Task: estimate the r²SCAN result for CeYAg4In2 (space group P4/mmm) (remark: doubtful: it includes the strain energy of another functional's geometry).
Answer: excess enthalpy over a mechanical mixture of Fm-3m CeAg2In and Fm-3m YAg2In 4.465 meV atom⁻¹